* Sc3CoB7 [Cmcm]: r2SCAN ħω_p (intraband, unscreened) 2.34 eV, minimum unscreened ħω_p over polarizations 1.88 eV, lowest plasmon excitation energy 20.38 eV, solar absorptance of an opaque sample 53 %, light transmittance τ_v of a 10 nm layer 32 %, hyperbolic spectral bandwidth Δ(ħω) 0.00 eV
* BaLuF5 [C2/c]: r2SCAN minimum lutetium–fluorine bond distance d_min 2.19 Å, minimum barium–fluorine bond distance d_min 2.67 Å
* Rb2HPO4·2H2O [P21/c]: r2SCAN m_h* (⊥ bc plane) 25 m0
* Zr2Cr3Si [Cmcm]: r2SCAN mean Zr Bader volume 15.8 Å^3, mean Cr Bader volume 15.4 Å^3, mean Si Bader volume 20.3 Å^3
* NaBaYCl6 [P-31c]: r²SCAN with spin–orbit coupling r2SCAN band gap with spin-orbit coupling 5.77 eV
* GeTa2O6 [Cc]: r2SCAN shear modulus 72.4 GPa, E 182 GPa, ν 0.26, volumetric mass density 7.74 g/cc, hydrostatic bulk modulus 122 GPa, A^U 0.53
* Zr2Ni15Zn2 [R-3m]: r2SCAN d_NN(Ni–Ni) 2.33 Å, d_NN(Zn–Zn) 2.41 Å, minimum zirconium–nickel bond distance d_min 2.82 Å
* SrMg4In15 [P4/mmm]: r2SCAN strontium 4d density of states at the Fermi energy per eV per strontium atom 0.45, indium 5s density of states at the Fermi energy per eV per indium atom 0.11, indium 5p density of states at the Fermi energy per eV per indium atom 0.33
* NbV2Ru [P4/mmm]: r2SCAN R at λ = 450 nm 59 %, R at λ = 550 nm 64 %, R at λ = 633 nm 68 %, R at λ = 650 nm 69 %
* CuAsTeO6 [P-31c]: r²SCAN+U position of the reflectivity dip 490 nm, reflectance R(λ_dip) 10 %
* ScTi2NiCu2Al3 [Amm2]: r2SCAN abs(C_Q) for Ti 15.5 MHz, highest zero-field quadrupole resonance frequency of the Ti nuclei 3.24 MHz, electric field gradient (EFG) V_zz at nickel nuclei -3.83 ×10²¹ V/m², EFG asymmetry parameter η at the Ni site 0.30, abs(C_Q) for Ni 15.0 MHz, highest zero-field quadrupole resonance frequency of the Ni nuclei 7.61 MHz
* Mg2IrZn3 [R-3m]: r2SCAN bulk elastic modulus 112 GPa
* Ca2RhPt4Ge3 [P-4m2]: r2SCAN number of 4d electrons per rhodium atom in filled states 8.5, band center ε_4d − E_F of occupied Rh states -2.18 eV, number of 5d electrons per platinum atom in filled states 9.1, band center ε_5d − E_F of occupied Pt states -3.99 eV, number of 4s electrons per germanium atom in filled states 1.5, band center ε_4s − E_F of occupied Ge states -9.39 eV
* Li3NpTi2Se6 [C2/m]: r2SCAN neptunium 6d density of states at the Fermi energy per eV per neptunium atom 0.058, neptunium 5f density of states at the Fermi energy per eV per neptunium atom 0.23, titanium 3d density of states at the Fermi energy per eV per titanium atom 0.86, selenium 4p density of states at the Fermi energy per eV per selenium atom 0.046
* Pt8Cu2Ga [C2/m]: r2SCAN ω_p 3.27 eV, Fermi-surface rms average of v_F 2.95 ×10⁵ m/s, ρλ 16.1 ×10⁻¹⁶ Ω m², ħω_p,min 3.13 eV, max. plasma freq. 3.51 eV, ρλ product along the best axis 14.6 ×10⁻¹⁶ Ω m²
* CeHfV2O6 [P1]: r²SCAN+U mean Ce Bader volume 17.4 Å^3, mean Hf Bader volume 10.5 Å^3, mean V Bader volume 8.9 Å^3, mean O Bader volume 12.8 Å^3
* CaAg4Al2 [I4/mmm]: r2SCAN electric field gradient (EFG) V_zz at calcium nuclei 0.28 ×10²¹ V/m², EFG asymmetry parameter η at the Ca site 0.00, abs(C_Q) for Ca 0.277 MHz, highest zero-field quadrupole resonance frequency of the Ca nuclei 0.059 MHz, electric field gradient (EFG) V_zz at silver nuclei 6.97 ×10²¹ V/m², EFG asymmetry parameter η at the Ag site 0.02
* SrAg2SiTe4 [I222]: r²SCAN+rVV10 ΔH_f -0.55 eV per atom
* FrBa2Nb3O10 [P4/mmm]: r2SCAN volume per atom 15.7 Å³ per atom
* CrMn2InN [P4/mmm]: r2SCAN abs(C_Q) for Mn 42.5 MHz, highest zero-field quadrupole resonance frequency of the Mn nuclei 12.4 MHz, electric field gradient (EFG) V_zz at indium nuclei 5.94 ×10²¹ V/m², EFG asymmetry parameter η at the In site 0.00, abs(C_Q) for In 111 MHz, highest zero-field quadrupole resonance frequency of the In nuclei 18.5 MHz
* KFe2VCl8 [P-1]: r²SCAN+U+rVV10 m_h* (15° from b*) 17 m0, m_h at 15° to [100] 23 m0
* MnPdAs6 [C2/m]: r2SCAN volume per atom 19.9 Å³ per atom
* K3Ra2UO6 [C2/m]: r²SCAN+U mean K Bader volume 21.0 Å^3, mean Ra Bader volume 28.9 Å^3, mean U Bader volume 15.8 Å^3, mean O Bader volume 17.7 Å^3
* K3Li2TlF9 [P-3m1]: r2SCAN net magnetic moment μ 0.07 Bohr magnetons per atom